hexagonal GaN, Ag substituting for Ga, charge +1, spin 3/2, about C3v symmetry, nucleus: Ga with 4 N at 1.93 to 1.95 Å, 3.24 Å from the atom with the most spin, mean of 6 alike
functional: DD-PBE0 on HSE06 geometries
⁶⁹Ga nuclear quadrupole coupling eQV_zz/h: 9.28 MHz
spin-up minus spin-down electron count in the atom's Voronoi cell: 0.000 electrons